First-principles data

crystal & space group & theory & remark & result \\
\hline
PdBaTe & P6_3/mmc & DFT-PBE & - & formation energy -1.21 eV/atom \\
iron oxychloride (FeOCl) & Pmmn & r2SCAN+rVV10 & - & energy of exfoliation 15.0 meV Å⁻² \\
Pd2RhMn5 & R-3m & DFT-r2SCAN & - & net magnetic moment μ 1.70 μ_B/atom \\
RhAgF6 & P4_2/mcm & r2SCAN+rVV10 & the magnetic order is undecided & net magnetic moment μ 0.25 μ_B/atom \\